DFT results

At the PET-OMat-S (machine-learned potential) level, TiTaSi4 (space group F222) shows a formation energy of -0.52 eV per atom. According to PBE+D3(BJ), MgGeO2 (space group P21/m) has a formation energy of -1.68 eV per atom. According to MACE-MPA-0 (machine-learned potential), Sc2InGaO6 (space group R3) has a formation energy of -2.74 eV per atom. According to SevenNet-0 (machine-learned potential), cubic SnTaBa2O6 (space group Fm-3m, no. 225) has a formation energy of -2.60 eV per atom. At the PET-OMat-S (machine-learned potential) level, In2AlGaP3As (space group Cm) shows a formation energy of -0.35 eV per atom. At the PBE+D3(BJ) level, InSb3Te6 (space group Cm) shows a formation energy of -0.16 eV per atom. At the PBE+D3(BJ) level, orthorhombic LaKSiCO6 (space group Pmn21, no. 31) (remark: doubtful: it includes the strain energy of another functional's geometry) shows a formation energy of -2.41 eV per atom. At the r2SCAN level, Sb2Ge2Se5 (space group P-3m1) (remark: doubtful: it includes the strain energy of another functional's geometry) shows a formation energy of -0.20 eV per atom. Experimentally, NaF (Fm-3m) has a formation enthalpy of -573.6 kJ/mol (villiaumite, 298 K). At the PBE level, rock-salt sodium fluoride (remark: doubtful: it includes the strain energy of another functional's geometry) shows a formation energy of -2.69 eV per atom. According to SevenNet-l3i5+D3(BJ) (machine-learned potential), orthorhombic GaAgSeS (space group I212121, no. 24) has a formation energy of -0.48 eV per atom. At the MACE-MPA-0+D3(BJ) (machine-learned potential) level, hexagonal ordered InSe0.5S0.5 (space group P-6m2, no. 187) shows a formation energy of -0.55 eV per atom. At the optB88-vdW level, a nanosheet of trigonal vanadium diselenide (VSe2) (space group P-3m1, no. 164) (1 ML) (remark: doubtful: it includes the strain energy of another functional's geometry) shows a formation energy of -0.62 eV per atom. At the PBEsol level, triclinic WInAl5O12 (space group P1, no. 1) (remark: doubtful: it includes the strain energy of another functional's geometry) shows a formation energy of -2.64 eV per atom. At the r2SCAN level, a nanosheet of PtTiSe3Te (remark: doubtful: it includes the strain energy of another functional's geometry) shows a formation energy of -0.75 eV per atom. At the r2SCAN level, orthorhombic ordered Sb2Se1.5S1.5 (space group Pmn21, no. 31) (remark: doubtful: it includes the strain energy of another functional's geometry) shows a formation energy of -0.27 eV per atom. At the r2SCAN level, IrPd2NiGe2 (space group P4/nmm) (remark: doubtful: it includes the strain energy of another functional's geometry) shows a formation energy of -0.31 eV per atom. At the PBE+D3(BJ) level, triclinic PtZrHf2S8 (space group P-1, no. 2) shows a formation energy of -1.30 eV per atom. According to PBE, a nanosheet of rhombohedral TiHf2Se6 (space group R-3, no. 148) (1 ML) (remark: doubtful: it includes the strain energy of another functional's geometry) has a formation energy of -1.27 eV per atom. According to LDA, a nanosheet of trigonal PbBrI (space group P3m1, no. 156) (1 ML) has a formation energy of -1.01 eV per atom. According to PBE, InAl3P4 (space group P3m1) has a formation energy of -0.52 eV per atom. At the PET-OMat-S (machine-learned potential) level, IrPt2PdSi4 (space group Pm) shows a formation energy of -0.67 eV per atom. According to PBE, monoclinic Pb7S6Se (space group C2/m, no. 12) has a formation energy of -0.56 eV per atom. According to PBE, a nanosheet of monoclinic ordered Ta0.5Nb0.5SSe (space group C2/m, no. 12) (1 ML) (remark: doubtful: it includes the strain energy of another functional's geometry) has a formation energy of -0.95 eV per atom. According to PBE, Pd4GeSi3 (space group Pm) has a formation energy of -0.51 eV per atom.